Computed values

Within ωB97X-D3(BJ), gaseous ScCl3(OMe2)⁻ (doublet, anion of: trichloro(dimethyl ether)scandium) is found to have a max. bond angle Cl-Sc-O of 130 degrees.